Simulation summary

Task: estimate the HSE06-D3(BJ)//r2SCAN+rVV10 result for the etch step (*C)3Si• + CF4(g) → (*C)3SiF + CF3(g) (the dangling bond taking F from CF4) on 4H-SiC(0001) slab whose top-layer Si atoms are each capped with a single H (0.98 nm² cell) (remark: on the hexagonally stacked one of this polytype's two terraces).
Answer: theoretical gap of the thin slab with its surface states (before the step) 2.21 eV, highest occupied level of the slab (before the step, relative to vacuum) -5.63 eV, lowest unoccupied level of the slab (before the step, relative to vacuum) -3.42 eV, theoretical gap of the thin slab with its surface states (at the transition state) 1.16 eV, theoretical gap of the thin slab with its surface states (after the step, with any gaseous product gone) 3.42 eV and highest occupied level of the slab (after the step, with any gaseous product gone, relative to vacuum) -6.71 eV

Q: What does HSE06-D3(BJ)//r2SCAN+rVV10 give for the reaction O-H* + SnMe4 → O-SnMe3* + CH4 (first ligand exchange) on hydroxylated α-Al2O3(0001), with 15.3 bridging OH per nm² (1.37 nm² cell)?
A: The theoretical gap of the thin slab with its surface states (before the step) is 5.65 eV, the highest occupied level of the slab (before the step, relative to vacuum) is -6.32 eV, the lowest unoccupied level of the slab (before the step, relative to vacuum) is -0.67 eV, the theoretical gap of the thin slab with its surface states (at the transition state) is 3.90 eV, the theoretical gap of the thin slab with its surface states (after the step, with any gaseous product gone) is 5.47 eV and the highest occupied level of the slab (after the step, with any gaseous product gone, relative to vacuum) is -6.28 eV.

Task: estimate the HSE06-D3(BJ)//r2SCAN+rVV10 result for the reaction O-H* + Sn(NMe2)4 → O-Sn(NMe2)3* + HNMe2 (first ligand exchange) on hydroxylated β-Ga2O3(010), with 5.8 terminal OH and 5.8 bridging OH per nm² (1.37 nm² cell).
Answer: theoretical gap of the thin slab with its surface states (before the step) 4.62 eV, highest occupied level of the slab (before the step, relative to vacuum) -7.79 eV, lowest unoccupied level of the slab (before the step, relative to vacuum) -3.17 eV, theoretical gap of the thin slab with its surface states (at the transition state) 2.44 eV, theoretical gap of the thin slab with its surface states (after the step, with any gaseous product gone) 2.89 eV and highest occupied level of the slab (after the step, with any gaseous product gone, relative to vacuum) -5.66 eV

Task: estimate the HSE06-D3(BJ)//r2SCAN+rVV10 result for the reaction O-AlEt2* + H → O-AlEt* + C2H6 (ligand's removal by a hydrogen atom; following O-H* + AlEt3 → O-AlEt2* + C2H6; the grafted Al is bonded to one O and one OH of the surface) on α-cristobalite SiO2(101) with 4.9 single silanols per nm² (1.63 nm² cell).
Answer: theoretical gap of the thin slab with its surface states (before the step) 5.11 eV, highest occupied level of the slab (before the step, relative to vacuum) -6.53 eV, lowest unoccupied level of the slab (before the step, relative to vacuum) -1.42 eV, theoretical gap of the thin slab with its surface states (at the transition state) 1.75 eV, theoretical gap of the thin slab with its surface states (after the step, with any gaseous product gone) 2.49 eV and highest occupied level of the slab (after the step, with any gaseous product gone, relative to vacuum) -4.46 eV

Q: What does HSE06-D3(BJ)//r2SCAN+rVV10 give for the etch step (*Ge)(*GeF)(*Si)SiF → (*Ge)(*Si)SiF2 + *Ge (F moving from its neighbour; once the site has reacted with 1 F2) on Si₀.₅Ge₀.₅(100)-p(2×2) buckled-dimer surface, no adsorbates (1.22 nm² cell) (remark: its k-points omit Γ, so the gap may be too wide; one random arrangement of the alloy)?
A: The theoretical gap of the thin slab with its surface states (before the step) is 1.04 eV, the highest occupied level of the slab (before the step, relative to vacuum) is -5.90 eV, the lowest unoccupied level of the slab (before the step, relative to vacuum) is -4.86 eV, the theoretical gap of the thin slab with its surface states (at the transition state) is 1.07 eV and the theoretical gap of the thin slab with its surface states (with the products adsorbed) is 1.06 eV.

Task: estimate the HSE06-D3(BJ)//r2SCAN+rVV10 result for the etch step *AsH2 + *AsH → *As + AsH3(g) (AsH3 forming from AsH2 and a neighbouring AsH; once the site has reacted with 3 HBr) on bare (110) surface of GaAs (1.35 nm² cell) (remark: its k-points omit Γ, so the gap may be too wide; the initial surface may have a lower form).
Answer: theoretical gap of the thin slab with its surface states (before the step) 2.11 eV, highest occupied level of the slab (before the step, relative to vacuum) -6.25 eV and lowest unoccupied level of the slab (before the step, relative to vacuum) -4.14 eV

Task: estimate the HSE06-D3(BJ)//r2SCAN+rVV10 result for the etch step (*Ge)2(*GeH)Ge(NH2) + H2O(g) → (*Ge)2Ge(NH2)(OH) + *GeH2 (H2O breaking the Ge-Ge dimer bond) on Ge(100)-(2×1), with one H on each dimer atom (1.28 nm² cell) (remark: its k-points omit Γ, so the gap may be too wide).
Answer: theoretical gap of the thin slab with its surface states (before the step) 1.75 eV, highest occupied level of the slab (before the step, relative to vacuum) -4.94 eV, lowest unoccupied level of the slab (before the step, relative to vacuum) -3.19 eV, theoretical gap of the thin slab with its surface states (at the transition state) 1.67 eV and theoretical gap of the thin slab with its surface states (with the products adsorbed) 1.85 eV

Task: estimate the r2SCAN+rVV10 result for the etch step (*Si)3Si(CH3) + HBr(g) → (*Si)2SiBr(CH3) + *SiH (HBr breaking the Si-Si back bond) on (111)-oriented Si with 100% of its top-layer atoms carrying one CH₃ apiece (1.15 nm² cell) (remark: its k-points omit Γ, so the gap may be too wide).
Answer: theoretical gap of the thin slab with its surface states (before the step) 1.38 eV and theoretical gap of the thin slab with its surface states (after the step, with any gaseous product gone) 1.45 eV